Simulation summary

| formula | space group | case | functional | remark | result |
|---|---|---|---|---|---|
| SnPb₂TeO₄Br₂ | Amm2, #38 | (100) plane strained biaxially by -2.4% | r²SCAN+SOC | - | electron effective mass m* 0.34 mₑ |
| Zr₄FeN₂ | Cmcm, #63 | AFM, alternating (001) planes | DFT (PBEsol) | - | density 7.301 g/cc; average nearest-neighbor distance 2.293 Å |
| MgSc₃O | Cmcm, #63 | - | DFT (PBEsol) | - | E_form -1.25 eV/atom |
| SrHOCl | P6₃mc, #186 | - | MS-PBEl | - | computed smallest valence-to-conduction band gap at the same k-point 5.723 eV |
| SrScAgTe₃ | C2/m, #12 | - | DFT (LDA) | doubtful: it includes the strain energy of another functional's geometry | E_form -1.05 eV/atom |
| sodium uranate(V) (NaUO₃) | Pm3̄m, #221 | - | LDA+U | doubtful | hole eff. mass (directional harmonic avg.) 0.933 mₑ |
| iodine (I) | I4/mmm, #139 | - | GAM | - | average DOS within approximately ±0.2 eV of the Fermi level 0.519 states/eV per atom; mean carrier speed at the Fermi energy 11.93 10⁵ m/s |
| Ta8Ni3Pt | I4/m | - | r²SCAN-L | - | average DOS within approximately ±0.4 eV of the Fermi level 0.866 states/eV per atom |
| scheelite lithium lutetium fluoride | - | C2/c symmetry prior to optimization | SevenNet-0+D3(BJ) (machine-learned potential) | - | E_form -3.81 eV/atom |
| NiGeO₂ | P1, #1 | pressurized to 2 GPa | DFT (PBEsol) | - | a 4.199 Å; b-axis lattice constant 4.849 Å; c-axis lattice parameter 5.134 Å; density 6.460 g/cc; average nearest-neighbor distance 1.847 Å; distance from oxygen to the closest atom in its first coordination shell 1.806 Å |
| CrCo₅Cu₂ | I4/mmm, #139 | - | BEEF-vdW | doubtful | average DOS within approximately ±0.2 eV of the Fermi level 1.245 states/eV per atom; spin polarisation of the electronic states near the Fermi level -62.51 %; largest atomic spin magnetic moment 2.048 μB |
| TiFe2B4 | Immm | - | DFT (r2SCAN) | - | spin polarisation of the electronic states near the Fermi level -51.76 %; largest atomic spin magnetic moment 1.881 μB |